First-principles data

one-shot HSE06 on r2SCAN+rVV10 orbitals and geometries predicts that a free-standing (-101) slab of monoclinic (P21/c) HfO2 with 8 cation layers (1×2 lateral cell, bare surfaces) (remark: not checked against measurements; the k-mesh can miss a band edge) has an ionisation energy (mean of both faces) of 7.66 eV, an electron affinity (mean of both faces) of 1.90 eV and a calculated band gap (counting any surface states) of 5.76 eV. r2SCAN+rVV10 gives a free-standing (010) film of 6 cation layers cut from non-polar orthorhombic (Pbcn) Hf0.5Zr0.5O2 (indexed on a 4.9 × 5.7 × 5.2 Å cell, Hf and Zr in alternate planes, with 1 H2O taken up on each face per 26 Å² cell) (remark: not checked against measurements; it may have no barrier to the lower form; sensitive to the arrangement of H; only metastable; the k-mesh can miss a band edge) an ionisation energy (face with the higher vacuum level) of 7.50 eV, an ionisation energy (face with the lower vacuum level) of 7.11 eV, an electron affinity (face with the higher vacuum level) of 2.80 eV, an electron affinity (face with the lower vacuum level) of 2.40 eV and a calculated band gap (counting any surface states) of 4.71 eV.